{"compound": "AlCl3 adsorbed on hydroxylated α-Al2O3(0001), with 5.1 terminal OH and 5.1 bridging OH per nm²", "system": "coverage 0.73 per nm², intact", "method": "r2SCAN+rVV10", "remark": "a bond of the surface opens", "shortest bond from adsorbate Cl to surface Al [Å]": 2.37, "shortest bond from adsorbate Al to surface O [Å]": 1.86, "largest change in Al-Cl bond length on adsorption [Å]": 0.312}
{"compound": "GaCl3 on the bare NiAl(110) surface", "system": "coverage 1.08 per nm², intact", "method": "r2SCAN+rVV10", "remark": "at best metastable, as a reacted form is lower in r2SCAN+rVV10", "shortest bond from adsorbate Cl to surface Al [Å]": 2.36, "shortest bond from adsorbate Ga to surface Ni [Å]": 2.27, "largest change in Ga-Cl bond length on adsorption [Å]": 0.295}
{"compound": "SiH2Cl2 on the bare AlN(10-10) surface", "system": "coverage 1.08 per nm², intact", "method": "r2SCAN+rVV10", "remark": "at best metastable, as a reacted form is lower in r2SCAN+rVV10", "shortest bond from adsorbate Cl to surface Al [Å]": 2.60, "largest change in Si-Cl bond length on adsorption [Å]": 0.037, "largest change in Si-H bond length on adsorption [Å]": -0.013}
{"compound": "AlMe2Cl adsorbed on bare Al(111)", "system": "coverage 0.91 per nm², intact", "method": "r2SCAN+rVV10", "shortest bond from adsorbate Cl to surface Al [Å]": 2.43, "largest change in Al-Cl bond length on adsorption [Å]": 0.186, "largest change in Al-C bond length on adsorption [Å]": 0.029}